Calculated properties

Crystal & Theory & Density of states within about 0.2 eV of the Fermi level [states/eV per atom] \\
\hline
C15 YAl$_{2}$ & SCAN & 0.527 \\